Simulation summary

Formula  Space group  Case  Functional  Remark  Result
MgSn3PbSe5  Cm  +1% uniaxial strain along [001]  optPBE-vdW  -  volume per atom 27.7 Å³ per atom
TiRuAl  Amm2, orthorhombic  -3% axial strain in the [001] direction  r²SCAN  -  lattice constant a 8.083 Å; lattice constant b 5.271 Å; c lattice constant 8.554 Å; mass per unit volume 6.413 g/cm^3; mean nearest-neighbour (NN) spacing 2.566 Å; minimum first-shell coordination distance d_min of Ti 2.728 Å
HfTiAsP  P6_3mc, hexagonal  -  r²SCAN  -  C33 250.6 GPa; C44 130.8 GPa; VRH Poisson's ratio 0.230; aggregate compressional wave velocity VP 5.738 km s⁻¹; polycrystalline transverse sound velocity 3.397 km s⁻¹; elastic Debye temperature θD 431.5 K
Pb3Cd2S5  I4/mmm, tetragonal  +1.5% biaxial strain parallel to (100), zero out-of-plane strain  HSE06  doubtful  effective mass of electrons 0.28 m_0
AgCNS  C2/c  +6.75% shear strain between [100] and [010]  GW (G0W0 from r2SCAN)  -  theoretical Eg (direct) 4.087 eV
Ru2NiAl3  P4/mmm, tetragonal  using the Fe2NiAl3 cell parameters  r²SCAN  -  mean nearest-neighbour (NN) spacing 2.457 Å; avg. NN distance at the Ru site (8 neighbors) 2.483 Å
HfTaSe4  P-3m1  +1% biaxial strain in the (0001) plane  r2SCAN+D3(BJ)  -  strain perpendicular to the (0001) plane -0.443 %
CSe2  P4_2/mnm, tetragonal  starting from the P41212 structure  RPA@r2SCAN  -  formation energy from the elements 0.65 eV per atom
Fe3Ir4  I4/mmm, tetragonal  -  PBEsol  -  volume per atom 12.8 Å³ per atom
K3SiBr7  P4/mbm, tetragonal  -  LDA  doubtful: it includes the strain energy of another functional's geometry  formation energy from the elements -1.48 eV per atom
La7YO12  Pm, monoclinic  (001) plane strained biaxially by +1.6%  B3PW91  -  theoretical VBM–CBM gap 4.25 eV
RhCu5  P-3m1  -  rev-vdW-DF2  doubtful: it includes the strain energy of another functional's geometry  formation energy from the elements 0.03 eV per atom
Cd3Zn3SSe5  P3m1, trigonal  -  M06-SX  -  theoretical Eg (direct) 1.742 eV; directionally averaged hole effective mass (harmonic mean) 0.399 m_0
ZrVPt2Se8  P2/m, monoclinic  -  r2SCAN+rVV10  -  magnetic moment per atom 0.09 μB per atom
TiTa4Cr5  P4/mmm, tetragonal  -  HSE06  -  theoretical VBM–CBM gap 0.00 eV
ZnGeO3 ilmenite  -  shear strain of +3% between the [1-100] and [0001] directions  LDA  -  effective mass of electrons 0.24 m_0
InSn3  I-42d  -  MACE-MPA-0 (machine-learned potential)  -  C44 4.35 GPa; VRH Poisson's ratio 0.405; aggregate compressional wave velocity VP 2.683 km s⁻¹; polycrystalline transverse sound velocity 1.073 km s⁻¹; elastic Debye temperature θD 118.8 K
ZrTiCoSi2  I-4m2, tetragonal  -  r²SCAN  -  formation energy from the elements -0.61 eV per atom
CsKCa2Sb2  P4mm, tetragonal  -  PET-OMat-S (machine-learned potential)  -  incompressibility 18 GPa
TiNb2NiCu6  P4mm, tetragonal  -  r²SCAN  -  theoretical VBM–CBM gap 0.00 eV
Hf3ZrS5Te3  P3m1, trigonal  -  r2SCAN+D3(BJ)  -  formation energy from the elements -1.54 eV per atom
MgCoPd2B  P4/mmm, tetragonal  -  r²SCAN  -  mass per unit volume 7.777 g/cm^3; mean nearest-neighbour (NN) spacing 2.154 Å; lattice constant a 4.148 Å; c lattice constant 3.808 Å; avg. NN distance at the Pd site (2 neighbors) 2.074 Å
ZrRh6Al  P4/mmm, tetragonal  -  r²SCAN  -  theoretical VBM–CBM gap 0.00 eV
NaSnSb  P63mc  -  r2SCAN0  -  theoretical VBM–CBM gap 0.90 eV